Calculated properties

Q: What does r2SCAN give for LiAlSiS4 (space group I-4) (anion: S)?
A: The hydrolysis reaction energy ΔE for H2S generation is -1.23 eV per H₂O.